Computed values

DFT (LDA) predicts that CdAlS₂Cl (P2/m) (at the lattice parameters of CdScS₂Cl) has an average nearest-neighbor distance of 2.444 Å and an avg. NN distance at the Al site (4 neighbors) of 2.352 Å.
DFT-PBE gives TaRu₃ (Pm3̄m) (at the lattice parameters of TaCo₃) an average nearest-neighbor distance of 2.569 Å and an avg. NN distance at the Ru site (12 neighbors) of 2.569 Å.